Computed values

HSE06 on r2SCAN geometries gives an In atom (bonded to 5 O; to 6 O without the defect; 2.65 Å from the defect) at an O vacancy (charge 0; the missing O was bonded to 2 In and 2 Ga; nearest metals Ga at 1.6 Å, Ga at 1.7 Å, In at 2.6 Å, In at 2.8 Å and Ga at 3.4 Å) in a-In-Ga-O (cation ratio In:Ga = 2:1) (remark: such values missed their lab check, which had only other elements; a learned potential made the glass; includes a lasting rearrangement of the glass) a ¹¹⁵In C_Q of 223 MHz.